Computed values

Calculations on hexagonal TaAlB4 in P6/mmm, No. 191 with DFT-r2SCAN yield a density of 7.91 g/cm³, an energy above competing phases of 45 meV/atom, a cohesive energy of 6.41 eV/atom and a states at Fermi level of 0.11 per eV per atom.
Calculations on monoclinic Pr2OCl3 in C2/m, No. 12 with r2SCAN+rVV10 yield a density of 4.57 g/cm³ and an energy above competing phases of 24 meV/atom.
With DFT-r2SCAN, we obtain for Ho6MgFeNi8Sb8 in F-43m a density of 8.64 g/cm³, an energy above competing phases of 54 meV/atom and a states at Fermi level of 0.19 per eV per atom.
Calculations on tetragonal Pd5Zn2 in I4/mmm, No. 139 with DFT (LDA) yield a density of 11.54 g/cm³, an energy above competing phases of 15 meV/atom and a states at Fermi level of 0.46 per eV per atom.
With r2SCAN+rVV10, we obtain for monoclinic SiTeS in P21/c, No. 14 a density of 3.57 g/cm³, an energy above competing phases of 28 meV/atom and a cohesive energy of 3.86 eV/atom.
Calculations on CdAl22SiSb24 in P-42m with r2SCAN+rVV10 yield a density of 4.32 g/cm³, an energy above competing phases of 34 meV/atom, a cohesive energy of 3.43 eV/atom and a states at Fermi level of 0.15 per eV per atom.
Calculations on monoclinic YZrSi2O3N3 in Cc, No. 9 with DFT-r2SCAN yield a density of 4.63 g/cm³, an energy above competing phases of 46 meV/atom and a cohesive energy of 6.69 eV/atom.
With DFT-r2SCAN, we obtain for rhombohedral Ba2BiHgO6 in R-3, No. 148 a density of 8.23 g/cm³, a cohesive energy of 4.04 eV/atom and a states at Fermi level of 0.229 per eV per atom.
Calculations on hexagonal Al3BC in P63/mmc, No. 194 with DFT-r2SCAN yield a density of 2.75 g/cm³, a cohesive energy of 4.78 eV/atom and a states at Fermi level of 0.115 per eV per atom.
With DFT-r2SCAN, we obtain for cubic Ag3In8Ga in Pm-3m, No. 221 a density of 7.47 g/cm³, an energy above competing phases of 0 meV/atom, a cohesive energy of 2.60 eV/atom and a states at Fermi level of 0.32 per eV per atom.
With r2SCAN+rVV10, we obtain for tetragonal Nd2BiO2 in I4/mmm, No. 139 a density of 7.94 g/cm³, an energy above competing phases of -94 meV/atom and a states at Fermi level of 0.14 per eV per atom.
Calculations on tetragonal AgCuAl2Te4 in I-4, No. 82 with r2SCAN+rVV10 yield a density of 5.34 g/cm³, an energy above competing phases of 7 meV/atom and a cohesive energy of 3.49 eV/atom.
Calculations on orthorhombic TiTe5 in Cmcm, No. 63 with r2SCAN+D4 yield a density of 5.87 g/cm³, an energy above competing phases of 4 meV/atom and a states at Fermi level of 0.10 per eV per atom.
Calculations on MgAgAl in Cmcm with DFT-r2SCAN yield a density of 4.89 g/cm³, an energy above competing phases of -11 meV/atom, a cohesive energy of 2.88 eV/atom and a states at Fermi level of 0.21 per eV per atom.
With r2SCAN+rVV10, we obtain for monoclinic BaAgBiSe3 in P21/m, No. 11 a density of 6.69 g/cm³, an energy above competing phases of 8 meV/atom and a cohesive energy of 3.71 eV/atom.
Calculations on rhombohedral SrMgSn2O6 in R3, No. 146 with DFT-r2SCAN yield a density of 5.82 g/cm³, an energy above competing phases of 61 meV/atom and a cohesive energy of 5.05 eV/atom.
Calculations on monoclinic BiSb3 in P2/m, No. 10 with DFT-r2SCAN yield a density of 7.19 g/cm³, an energy above competing phases of 14 meV/atom, a cohesive energy of 2.47 eV/atom and a states at Fermi level of 0.079 per eV per atom.
With DFT-r2SCAN, we obtain for Mg2ZnIn2GaAs3Se3 in Pmm2 a density of 4.68 g/cm³, an energy above competing phases of 52 meV/atom and a cohesive energy of 3.18 eV/atom.
Calculations on Sr4HgSi in Pmc21 with DFT-r2SCAN yield a density of 4.50 g/cm³, an energy above competing phases of 37 meV/atom, a cohesive energy of 2.45 eV/atom and a states at Fermi level of 0.49 per eV per atom.
With DFT-PBEsol, we obtain for tetragonal LaSb9As in P4/nmm, No. 129 a density of 7.04 g/cm³, an energy above competing phases of 45 meV/atom and a states at Fermi level of 0.50 per eV per atom.
With DFT-r2SCAN, we obtain for tetragonal SiBC2 in P-4m2, No. 115 a density of 3.06 g/cm³, an energy above competing phases of 415 meV/atom, a cohesive energy of 6.30 eV/atom and a states at Fermi level of 0.28 per eV per atom.
With DFT-r2SCAN, we obtain for tetragonal La8Sn4O3 in P4mm, No. 99 a density of 6.37 g/cm³, an energy above competing phases of 19 meV/atom, a cohesive energy of 5.34 eV/atom and a states at Fermi level of 0.22 per eV per atom.
Experiment gives Nd2WO6 (monoclinic, scheelite-related, C2/c) a density of 7.55 g/cm³ (single crystal, X-ray density, X-ray diffraction). With r2SCAN+U, we obtain for orthorhombic Nd2WO6 in P212121, No. 19 a density of 7.10 g/cm³.
Calculations on rhombohedral LiAg3Sc4S8 in R-3m, No. 166 with r2SCAN+rVV10 yield a density of 4.22 g/cm³, an energy above competing phases of 27 meV/atom and a cohesive energy of 4.85 eV/atom.
Experiment gives TaSi2 (C40, P6222) a density of 9.1 g/cm³. Calculations on TaSi2 in Fddd with DFT-r2SCAN yield a density of 9.02 g/cm³, an energy above competing phases of 32 meV/atom, a cohesive energy of 6.19 eV/atom and a states at Fermi level of 0.23 per eV per atom.
With DFT-r2SCAN, we obtain for cubic Hf6Fe23 in Fm-3m, No. 225 a density of 9.91 g/cm³, an energy above competing phases of 22 meV/atom, a cohesive energy of 5.18 eV/atom and a states at Fermi level of 0.57 per eV per atom.
Calculations on orthorhombic LaGd4Y3O8Te2F4 in Amm2, No. 38 with DFT-r2SCAN yield a density of 6.79 g/cm³, an energy above competing phases of 21 meV/atom and a cohesive energy of 6.59 eV/atom.
Calculations on TiFeCo2 in Fm-3m with DFT-r2SCAN yield a density of 7.46 g/cm³, an energy above competing phases of 7 meV/atom, a cohesive energy of 5.01 eV/atom and a states at Fermi level of 0.46 per eV per atom.
Calculations on monoclinic ZnTiWO6 in P21, No. 4 with DFT-r2SCAN yield a density of 5.96 g/cm³, an energy above competing phases of 79 meV/atom and a cohesive energy of 5.92 eV/atom.
With DFT-r2SCAN, we obtain for Mg4Ni6Ge2AsO16 in C2/m a density of 5.34 g/cm³, an energy above competing phases of 49 meV/atom, a cohesive energy of 4.96 eV/atom and a states at Fermi level of 0.36 per eV per atom.
With DFT-r2SCAN, we obtain for tetragonal Ba16Ga8TaNb7O48 in I4mm, No. 107 a density of 6.87 g/cm³, an energy above competing phases of 11 meV/atom and a cohesive energy of 6.00 eV/atom.
As measured, NaBiSe2 (NaCl type, disordered cations, Fm-3m) has a density of 6.4 g/cm³ (powder, pycnometer). Calculations on tetragonal NaBiSe2 in P41212, No. 92 with r2SCAN+rVV10 yield a density of 6.13 g/cm³, an energy above competing phases of 28 meV/atom and a cohesive energy of 3.10 eV/atom.